crystal & space group & theory & result \\
\hline
SrIrAs$_{2}$ & #63 & r2SCAN & size of the Ir NMR quadrupolar coupling C$_{Q}$ 219 MHz; highest-frequency Ir NQR line 114 MHz \\
Ba6PdAg & P-31c & r2SCAN & size of the Pd NMR quadrupolar coupling C$_{Q}$ 4.84 MHz; highest-frequency Pd NQR line 1.45 MHz; EFG tensor eigenvalue V$_{zz}$ for Ag 0.88 ×10²¹ V/m²; asymmetry parameter of the electric field gradient at Ag 0.00 \\
CrIr & #65 & r2SCAN & size of the Ir NMR quadrupolar coupling C$_{Q}$ 158 MHz; highest-frequency Ir NQR line 83.6 MHz \\
CaIrGaAl & Cmc21 & r2SCAN & size of the Ir NMR quadrupolar coupling C$_{Q}$ 291 MHz; highest-frequency Ir NQR line 146 MHz \\
BaIr$_{2}$GaAs & #107 & r2SCAN & size of the Ir NMR quadrupolar coupling C$_{Q}$ 168 MHz; highest-frequency Ir NQR line 84.4 MHz \\
NpNCl & #166 & r²SCAN+rVV10 & size of the Cl NMR quadrupolar coupling C$_{Q}$ 1.48 MHz; highest-frequency Cl NQR line 0.742 MHz \\
Sc$_{2}$HfIr$_{3}$Ge$_{3}$ & #38 & r2SCAN & size of the Hf NMR quadrupolar coupling C$_{Q}$ 410 MHz; highest-frequency Hf NQR line 87.9 MHz \\
KHgAsO$_{4}$ & #82 & r2SCAN & size of the Hg NMR quadrupolar coupling C$_{Q}$ 150 MHz; highest-frequency Hg NQR line 75.2 MHz \\
K2YbHgF6 & C2 & r2SCAN & size of the Hg NMR quadrupolar coupling C$_{Q}$ 45.4 MHz; highest-frequency Hg NQR line 23.8 MHz \\
K$_{3}$Ce$_{3}$InSe$_{8}$ & #166 & r²SCAN+rVV10 & size of the In NMR quadrupolar coupling C$_{Q}$ 6.09 MHz; highest-frequency In NQR line 1.01 MHz \\
KHgSbBr$_{6}$ & #149 & r²SCAN+rVV10 & size of the Hg NMR quadrupolar coupling C$_{Q}$ 0.239 MHz; highest-frequency Hg NQR line 0.120 MHz; EFG tensor eigenvalue V$_{zz}$ for Sb 0.048 ×10²¹ V/m²; size of the Sb NMR quadrupolar coupling C$_{Q}$ 0.625 MHz; highest-frequency Sb NQR line 0.187 MHz \\
MgAuZn & #107 & r2SCAN & size of the Au NMR quadrupolar coupling C$_{Q}$ 207 MHz; highest-frequency Au NQR line 104 MHz \\